DFT results

Lu2NbVO8 [I-4] by PBEsol (remark: doubtful) -> lattice constant c 10.83 Å
WMoSe4 [P-3m1], Bi substituting for Se (site 2 of 4), 1 in 24 by vdW-DF-cx (remark: doubtful) -> net spin moment of the cell 0.499 μB, largest spin moment on one atom 0.118 μB
fluorite CdF2, (111)-oriented surface, 15.9 Å film by HSE06@PBE -> ionization potential 9.98 eV [experiment: CdF2 (Fm-3m): ionisation energy 11.7 eV (photoemission threshold, Ar-sputtered and annealed surface, UPS)]
tetragonal Cu2CdGeSe4, (100)-oriented surface, 5.7 Å film by PBEsol -> ionization potential 5.25 eV
Al4B4N4AsP3 [P-6m2] by HSE06 (remark: doubtful: it includes the strain energy of another functional's geometry) -> energy of mixing from AlBNAs and AlBNP in the P-6m2 structure -3.088 meV/atom
SnPtSe4 [P-3m1], N_Se (next to 3 Pt), 1 in 16 by PET-MAD-S 1.6 (machine-learned potential) (remark: doubtful: it includes the strain energy of another functional's geometry) -> substitution energy 3.87 eV
Al2Cu [Cmcm], Hg_Al (next to 8 Al and 4 Cu), 1 in 24 by r2SCAN+D4 -> density of states within about 0.4 eV of the Fermi level 0.308 states/eV per atom
In2GaP3 [P3m1], V_In^{0} (site 2 of 2), 24-atom cell, from the pure elements by PBEsol (remark: doubtful) -> formation energy 3.79 eV